| formula | case | functional | remark | Eb/n relative to isolated adatoms (positive = attractive) [eV] |
|---|---|---|---|---|
| 6-atom Ni cluster adsorbed on Si(111) whose top Si atoms each carry one CH3 | lowest form found, unreacted with the surface | HSE06+D3(BJ)//r²SCAN+rVV10 | the same calculation in r2SCAN+rVV10 missed its lab check; an atom lies within the surface; may include a change of the surface itself; the lowest form lies wholly beneath the top layer; a much lower form may have been missed; a larger cell may hold a lower, longer shape; the flat form isn't level | 0.30 |